Calculated properties

cubic carbon (C) [Fd$\bar{3}$m], interstitial F, neutral, 1 unpaired electron by DFT (PBEsol) (remark: from a small supercell, whose images affect the defect strongly; rough, as an atom is too loosely held to be harmonic) => bond-stretching force constant k between F and its nearest C neighbor 25.1 eV/Å², bond-stretching force constant between fluorine and its 2nd closest carbon atom 3.2 eV/Å², F–C stretching force constant for the 3rd nearest C atom 15.8 eV/Å², F–C stretching force constant for the 4th to 5th nearest C atoms 13.9 eV/Å²
In-Ga-Zn oxide (amorphous, 3:1:1 metal atomic ratio), In atom (bonded to 6 O; 3.46 Å from the defect) at an O vacancy (charge 0; the missing O was bonded to 1 In and 2 Ga; nearest metals Ga at 1.6 Å, In at 1.7 Å, Ga at 2.4 Å, Zn at 2.6 Å and In at 3.4 Å) by HSE06 on r2SCAN geometries (remark: such values missed their lab check, which had only other elements; a learned potential made the glass) => ¹¹⁵In quadrupolar coupling constant C_Q -224 MHz
Si(OEt)4 adsorbed on fluorinated α-Al2O3(0001), with 15.3 bridging F per nm², coverage 0.73 per nm², intact by HSE06-D3//r2SCAN+rVV10 (remark: not checked against measurements) => adsorption energy, negative when adsorption is favourable -0.80 eV
gas-phase reaction SnF4 + H2S → SnF3(SH) + HF by ωB97M(2)//PBE0-D3(BJ) (remark: not checked against measurements) => heat of reaction at 298 K (ΔH, negative if exothermic) -25.9 kJ mol⁻¹